Calculations on orthorhombic BiEuLi (space group Pnma) with PBE+U yield a magnetization M of 0.00 μB/atom. Calculations on a 2D sheet of Bi$_{2}$MnTe$_{4}$ (ε$_{biax}$ = +2% in plane) with PBE yield a magnetization M of 0.71 μB/atom. With HSE06, we obtain for orthorhombic Hf$_{2}$O$_{8}$TiW (space group Pmmm) (ε_[100] = +2.4%, uniaxial) a magnetization M of 0.17 μB/atom. Calculations on rhombohedral CaCs$_{4}$F$_{12}$Mn$_{3}$ (space group R$\bar{3}$m) with PBE+U yield a magnetization M of 0.25 μB/atom. Calculations on Fe3Au (space group Pm-3m) with PBE yield a magnetization M of 2.07 μB/atom. With AM05, we obtain for tetragonal Mn$_{3}$NNi (space group P$\bar{4}$m2) a magnetization M of 0.00 μB/atom. Calculations on tetragonal Co$_{3}$FeMnNi$_{3}$ (space group P4mm) with WC yield a magnetization M of 1.48 μB/atom. With LDA, we obtain for hexagonal Co$_{5}$Cu (space group P$\bar{6}$m2) a magnetization M of 1.28 μB/atom.